First-principles data

| Formula | System | Method | Remark | Result |
|---|---|---|---|---|
| an O vacancy near the interface of HfO2 on Si(001) | 1.1 Å into the amorphous HfO2 from interface 1, the upper (001) face of Si against HfO2, at a site bonded to 2 Hf + 1 Si, Fermi level at the VBM of Si, against O2 molecules | HSE06 | one site in one model; not checked against measurements | formation energy (charge 0) 5.30 eV |
| gaseous MnO2⁺ | triplet, cation of: manganese dioxide | ωB97X-D3(BJ) | a ground state's spin is unsure | zero-point energy 0.164 eV |
| SF6 adsorbed on a free monolayer of MoS2, with one top S in 16 missing | coverage 0.72 per nm², intact | r²SCAN+rVV10 | - | shortest nonbonded distance from adsorbate F to surface Mo 3.73 Å; largest change in S-F bond length on adsorption 0.006 Å |
| a single Mo adatom on Co(0001) with Pt in a quarter of its top layer | - | transition-state theory on RPBE | not checked against measurements; functionals disagree on its spin; the added element's arrangement is assumed; the prefactor is assumed, and may be tenfold off | rate per path of exchange with a surface atom (25 °C) 1.3e-08 s⁻¹; rate per path of exchange with a surface atom (100 °C) 0.00019 s⁻¹; rate per path of exchange with a surface atom (250 °C) 11 s⁻¹; rate per path of exchange with a surface atom (400 °C) 5000 s⁻¹ |